* isolated neutral P–Mn atom pair, lowest-lying state found, classical elastic scattering, repulsive part of the interaction, vs. relative kinetic energy: scalar-relativistic r²SCAN (remark: not checked against measurements) momentum-transfer cross section at 100 eV 2.98 Å², momentum-transfer cross section at 300 eV 1.80 Å², momentum-transfer cross section at 1000 eV 0.869 Å², momentum-transfer cross section at 3000 eV 0.395 Å²
* isolated neutral Zn–Pd atom pair, lowest-lying state found, classical elastic scattering, repulsive part of the interaction, vs. relative kinetic energy: scalar-relativistic PBE0 (remark: not checked against measurements) momentum-transfer cross section at 100 eV 4.27 Å², momentum-transfer cross section at 300 eV 2.68 Å², momentum-transfer cross section at 1000 eV 1.46 Å², momentum-transfer cross section at 3000 eV 0.792 Å²
* an isolated pair of neutral Ne and Bi atoms, lowest electronic state found, classical scattering by the repulsive part of the potential, by centre-of-mass energy: scalar-relativistic r²SCAN (remark: not checked against measurements) momentum-transfer cross section at 100 eV 3.81 Å², momentum-transfer cross section at 300 eV 2.32 Å², momentum-transfer cross section at 1000 eV 1.17 Å², momentum-transfer cross section at 3000 eV 0.578 Å²
* isolated neutral C–Si atom pair, lowest-lying state found, classical elastic scattering, repulsive part of the interaction, vs. relative kinetic energy: scalar-relativistic Hartree-Fock (remark: not checked against measurements) momentum-transfer cross section at 100 eV 1.85 Å², momentum-transfer cross section at 300 eV 0.907 Å², momentum-transfer cross section at 1000 eV 0.376 Å², momentum-transfer cross section at 3000 eV 0.136 Å²
* isolated neutral Mn–Kr atom pair, lowest-lying state found, classical elastic scattering, repulsive part of the interaction, vs. relative kinetic energy: scalar-relativistic Hartree-Fock (remark: not checked against measurements) momentum-transfer cross section at 100 eV 4.15 Å², momentum-transfer cross section at 300 eV 2.46 Å², momentum-transfer cross section at 1000 eV 1.29 Å², momentum-transfer cross section at 3000 eV 0.638 Å²
* isolated neutral Ne–As atom pair, lowest-lying state found, classical elastic scattering, repulsive part of the interaction, vs. relative kinetic energy: scalar-relativistic PBE0 (remark: not checked against measurements) momentum-transfer cross section at 100 eV 2.74 Å², momentum-transfer cross section at 300 eV 1.65 Å², momentum-transfer cross section at 1000 eV 0.787 Å², momentum-transfer cross section at 3000 eV 0.356 Å²
* isolated neutral Mg–Al atom pair, lowest-lying state found, classical elastic scattering, repulsive part of the interaction, vs. relative kinetic energy: scalar-relativistic r²SCAN (remark: not checked against measurements) momentum-transfer cross section at 100 eV 2.45 Å², momentum-transfer cross section at 300 eV 1.36 Å², momentum-transfer cross section at 1000 eV 0.569 Å², momentum-transfer cross section at 3000 eV 0.225 Å²
* an isolated pair of neutral Cd and Pt atoms, lowest electronic state found, classical scattering by the repulsive part of the potential, by centre-of-mass energy: scalar-relativistic r²SCAN (remark: not checked against measurements) momentum-transfer cross section at 100 eV 5.55 Å², momentum-transfer cross section at 300 eV 3.65 Å², momentum-transfer cross section at 1000 eV 2.11 Å², momentum-transfer cross section at 3000 eV 1.19 Å²
* an isolated pair of neutral Sr and I atoms, lowest electronic state found, classical scattering by the repulsive part of the potential, by centre-of-mass energy: scalar-relativistic MP2 (remark: not checked against measurements) momentum-transfer cross section at 100 eV 5.97 Å², momentum-transfer cross section at 300 eV 3.56 Å², momentum-transfer cross section at 1000 eV 1.90 Å², momentum-transfer cross section at 3000 eV 1.00 Å²
* an isolated pair of neutral Nb and Ir atoms, lowest electronic state found, classical scattering by the repulsive part of the potential, by centre-of-mass energy: scalar-relativistic MP2 (remark: not checked against measurements; far from CCSD(T), as second order isn't enough) momentum-transfer cross section at 100 eV 4.74 Å², momentum-transfer cross section at 300 eV 3.26 Å², momentum-transfer cross section at 1000 eV 1.95 Å², momentum-transfer cross section at 3000 eV 1.09 Å²
* isolated neutral Ta–Os atom pair, lowest-lying state found, classical elastic scattering, repulsive part of the interaction, vs. relative kinetic energy: scalar-relativistic LDA (remark: not checked against measurements) momentum-transfer cross section at 100 eV 4.89 Å², momentum-transfer cross section at 300 eV 3.44 Å², momentum-transfer cross section at 1000 eV 2.12 Å², momentum-transfer cross section at 3000 eV 1.27 Å²
* an isolated pair of neutral Na and Ar atoms, lowest electronic state found, classical scattering by the repulsive part of the potential, by centre-of-mass energy: scalar-relativistic Hartree-Fock (remark: not checked against measurements) momentum-transfer cross section at 100 eV 2.89 Å², momentum-transfer cross section at 300 eV 1.46 Å², momentum-transfer cross section at 1000 eV 0.673 Å², momentum-transfer cross section at 3000 eV 0.268 Å²
* isolated neutral Li–Zr atom pair, lowest-lying state found, classical elastic scattering, repulsive part of the interaction, vs. relative kinetic energy: scalar-relativistic ωB97M-V (remark: not checked against measurements) momentum-transfer cross section at 100 eV 2.04 Å², momentum-transfer cross section at 300 eV 1.03 Å², momentum-transfer cross section at 1000 eV 0.434 Å², momentum-transfer cross section at 3000 eV 0.160 Å²
* isolated neutral Fe–Ag atom pair, lowest-lying state found, classical elastic scattering, repulsive part of the interaction, vs. relative kinetic energy: scalar-relativistic PBE0 (remark: not checked against measurements) momentum-transfer cross section at 100 eV 4.10 Å², momentum-transfer cross section at 300 eV 2.52 Å², momentum-transfer cross section at 1000 eV 1.39 Å², momentum-transfer cross section at 3000 eV 0.754 Å²
* isolated neutral S–Ar atom pair, lowest-lying state found, classical elastic scattering, repulsive part of the interaction, vs. relative kinetic energy: scalar-relativistic LDA (remark: not checked against measurements) momentum-transfer cross section at 100 eV 3.31 Å², momentum-transfer cross section at 300 eV 1.91 Å², momentum-transfer cross section at 1000 eV 0.822 Å², momentum-transfer cross section at 3000 eV 0.354 Å²
* isolated neutral B–As atom pair, lowest-lying state found, classical elastic scattering, repulsive part of the interaction, vs. relative kinetic energy: scalar-relativistic r²SCAN (remark: not checked against measurements) momentum-transfer cross section at 100 eV 2.11 Å², momentum-transfer cross section at 300 eV 1.13 Å², momentum-transfer cross section at 1000 eV 0.516 Å², momentum-transfer cross section at 3000 eV 0.206 Å²
* an isolated pair of neutral Ne and Os atoms, lowest electronic state found, classical scattering by the repulsive part of the potential, by centre-of-mass energy: scalar-relativistic r²SCAN (remark: not checked against measurements) momentum-transfer cross section at 100 eV 3.34 Å², momentum-transfer cross section at 300 eV 2.00 Å², momentum-transfer cross section at 1000 eV 1.05 Å², momentum-transfer cross section at 3000 eV 0.526 Å²
* isolated neutral Ti–As atom pair, lowest-lying state found, classical elastic scattering, repulsive part of the interaction, vs. relative kinetic energy: scalar-relativistic ωB97M-V (remark: not checked against measurements) momentum-transfer cross section at 100 eV 3.82 Å², momentum-transfer cross section at 300 eV 2.30 Å², momentum-transfer cross section at 1000 eV 1.15 Å², momentum-transfer cross section at 3000 eV 0.576 Å²
* isolated neutral W–Re atom pair, lowest-lying state found, classical elastic scattering, repulsive part of the interaction, vs. relative kinetic energy: scalar-relativistic LDA (remark: not checked against measurements) momentum-transfer cross section at 100 eV 4.90 Å², momentum-transfer cross section at 300 eV 3.44 Å², momentum-transfer cross section at 1000 eV 2.12 Å², momentum-transfer cross section at 3000 eV 1.27 Å²
* isolated neutral Al–Cs atom pair, lowest-lying state found, classical elastic scattering, repulsive part of the interaction, vs. relative kinetic energy: scalar-relativistic LDA (remark: not checked against measurements) momentum-transfer cross section at 100 eV 4.53 Å², momentum-transfer cross section at 300 eV 2.50 Å², momentum-transfer cross section at 1000 eV 1.24 Å², momentum-transfer cross section at 3000 eV 0.581 Å²
* isolated neutral N–Ir atom pair, lowest-lying state found, classical elastic scattering, repulsive part of the interaction, vs. relative kinetic energy: scalar-relativistic CCSD(T) (remark: not checked against measurements) momentum-transfer cross section at 100 eV 2.61 Å², momentum-transfer cross section at 300 eV 1.67 Å², momentum-transfer cross section at 1000 eV 0.882 Å², momentum-transfer cross section at 3000 eV 0.422 Å²
* isolated neutral Co–Sn atom pair, lowest-lying state found, classical elastic scattering, repulsive part of the interaction, vs. relative kinetic energy: scalar-relativistic LDA (remark: not checked against measurements) momentum-transfer cross section at 100 eV 4.29 Å², momentum-transfer cross section at 300 eV 2.73 Å², momentum-transfer cross section at 1000 eV 1.47 Å², momentum-transfer cross section at 3000 eV 0.786 Å²
* isolated neutral Na–Pt atom pair, lowest-lying state found, classical elastic scattering, repulsive part of the interaction, vs. relative kinetic energy: scalar-relativistic CCSD(T) (remark: not checked against measurements; less sure, as one determinant describes the pair poorly) momentum-transfer cross section at 300 eV 2.24 Å², momentum-transfer cross section at 1000 eV 1.15 Å²
* isolated neutral Rh–Pd atom pair, lowest-lying state found, classical elastic scattering, repulsive part of the interaction, vs. relative kinetic energy: scalar-relativistic LDA (remark: not checked against measurements) momentum-transfer cross section at 100 eV 4.69 Å², momentum-transfer cross section at 300 eV 3.08 Å², momentum-transfer cross section at 1000 eV 1.81 Å², momentum-transfer cross section at 3000 eV 1.00 Å²
* an isolated pair of neutral Cl and Nb atoms, lowest electronic state found, classical scattering by the repulsive part of the potential, by centre-of-mass energy: scalar-relativistic LDA (remark: not checked against measurements) momentum-transfer cross section at 100 eV 3.92 Å², momentum-transfer cross section at 300 eV 2.40 Å², momentum-transfer cross section at 1000 eV 1.20 Å², momentum-transfer cross section at 3000 eV 0.578 Å²
* isolated neutral Mg–Rh atom pair, lowest-lying state found, classical elastic scattering, repulsive part of the interaction, vs. relative kinetic energy: scalar-relativistic ωB97M-V (remark: not checked against measurements) momentum-transfer cross section at 100 eV 3.51 Å², momentum-transfer cross section at 300 eV 2.10 Å², momentum-transfer cross section at 1000 eV 1.04 Å², momentum-transfer cross section at 3000 eV 0.495 Å²
* isolated neutral Li–Hg atom pair, lowest-lying state found, classical elastic scattering, repulsive part of the interaction, vs. relative kinetic energy: scalar-relativistic ωB97M-V (remark: not checked against measurements) momentum-transfer cross section at 100 eV 2.34 Å², momentum-transfer cross section at 300 eV 1.24 Å², momentum-transfer cross section at 1000 eV 0.553 Å², momentum-transfer cross section at 3000 eV 0.234 Å²
* isolated neutral Mg–Ga atom pair, lowest-lying state found, classical elastic scattering, repulsive part of the interaction, vs. relative kinetic energy: scalar-relativistic r²SCAN (remark: not checked against measurements) momentum-transfer cross section at 100 eV 2.93 Å², momentum-transfer cross section at 300 eV 1.74 Å², momentum-transfer cross section at 1000 eV 0.842 Å², momentum-transfer cross section at 3000 eV 0.386 Å²
* isolated neutral Br–Re atom pair, lowest-lying state found, classical elastic scattering, repulsive part of the interaction, vs. relative kinetic energy: scalar-relativistic ωB97M-V (remark: not checked against measurements) momentum-transfer cross section at 100 eV 4.91 Å², momentum-transfer cross section at 300 eV 3.17 Å², momentum-transfer cross section at 1000 eV 1.78 Å², momentum-transfer cross section at 3000 eV 0.990 Å²
* an isolated pair of neutral Xe and Lu atoms, lowest electronic state found, classical scattering by the repulsive part of the potential, by centre-of-mass energy: scalar-relativistic LDA (remark: not checked against measurements) momentum-transfer cross section at 100 eV 5.90 Å², momentum-transfer cross section at 300 eV 3.69 Å², momentum-transfer cross section at 1000 eV 2.07 Å², momentum-transfer cross section at 3000 eV 1.17 Å²
* isolated neutral N–Tl atom pair, lowest-lying state found, classical elastic scattering, repulsive part of the interaction, vs. relative kinetic energy: scalar-relativistic PBE0 (remark: not checked against measurements) momentum-transfer cross section at 100 eV 3.05 Å², momentum-transfer cross section at 300 eV 1.84 Å², momentum-transfer cross section at 1000 eV 0.940 Å², momentum-transfer cross section at 3000 eV 0.446 Å²
* isolated neutral B–Lu atom pair, lowest-lying state found, classical elastic scattering, repulsive part of the interaction, vs. relative kinetic energy: scalar-relativistic PBE0 (remark: not checked against measurements) momentum-transfer cross section at 100 eV 2.46 Å², momentum-transfer cross section at 300 eV 1.44 Å², momentum-transfer cross section at 1000 eV 0.691 Å², momentum-transfer cross section at 3000 eV 0.315 Å²